First-principles data

Calculations on I replacing Se (I_Se) in triclinic Mo2SSeTe2 (P1) (sublattice concentration 1/6) with r2SCAN+rVV10 yield a lattice constant a of 3.405 Å, a lattice constant b of 5.897 Å, a lattice constant c of 7.191 Å, a mean distance from the doped site to its 3 nearest neighbours of 2.747 Å and a change in volume per atom of 1.520 %.
With DFT-r2SCAN, we obtain for W replacing Mo (W_Mo) in orthorhombic Ta6NbMo (Cmmm) (sublattice concentration 1/4) a lattice constant a of 6.603 Å, a lattice constant b of 9.298 Å, a lattice constant c of 4.617 Å, a mean distance from the doped site to its 8 nearest neighbours of 2.837 Å and a change in volume per atom of 0.028 %.
With DFT-PBEsol, we obtain for monoclinic Co5NiAg2 (Cm) a lattice constant a of 9.084 Å, a lattice constant b of 2.587 Å and a lattice constant c of 8.756 Å.
Calculations on tetragonal Ni12ZnSb3 (P4/mmm) with DFT-r2SCAN yield a lattice constant a of 3.675 Å and a lattice constant c of 14.40 Å.
Calculations on trigonal Ge4Si5C3 (P3m1) with DFT-r2SCAN yield a lattice constant a of 3.504 Å and a lattice constant c of 18.01 Å.
With DFT-PBEsol, we obtain for Pt replacing Au (Pt_Au) (site 4 of 4) in triclinic Ca2Au8Sn (P-1) (sublattice concentration 1/24) a lattice constant a of 4.954 Å, a lattice constant b of 5.664 Å, a lattice constant c of 8.426 Å, a mean distance from the doped site to its 9 nearest neighbours of 2.825 Å and a change in volume per atom of -0.449 %.
Calculations on triclinic Y6BiP2Te3 (P-1) with DFT-r2SCAN yield a lattice constant a of 4.215 Å, a lattice constant b of 8.634 Å and a lattice constant c of 9.603 Å.
With DFT-r2SCAN, we obtain for Mo replacing Sn (Mo_Sn) in chalcopyrite zinc tin arsenide (sublattice concentration 1/8) a lattice constant a of 5.852 Å, a lattice constant c of 11.68 Å, a mean distance from the doped site to its 4 nearest neighbours of 2.479 Å and a change in volume per atom of -1.126 %.
Calculations on In replacing Sn (In_Sn) in tetragonal ordered Sn0.5Ge0.5O (P4/nmm) (sublattice concentration 1/8) with r2SCAN+rVV10 yield a lattice constant a of 3.669 Å, a lattice constant c of 9.079 Å, a mean distance from the doped site to its 4 nearest neighbours of 2.229 Å and a change in volume per atom of -0.700 %.
With DFT-r2SCAN, we obtain for Zr substituting for Sc in ScNi2P2 (P-3m1) (1 in 6) a lattice constant a of 3.697 Å, a lattice constant c of 6.048 Å, a mean distance from the doped site to its 6 nearest neighbours of 2.670 Å and a change in volume per atom of -0.094 %.
With HSE06+D3, we obtain for Lu replacing Bi (Lu_Bi) in tetradymite-type Bi2Se2Te (12.5% Lu doping) a lattice constant a of 4.216 Å, a lattice constant c of 30.10 Å, a mean distance from the doped site to its 6 nearest neighbours of 2.947 Å and a change in volume per atom of 0.075 %.
With DFT-r2SCAN, we obtain for cubic LiCa2TcH6 (Fm-3m) a lattice constant a of 7.299 Å.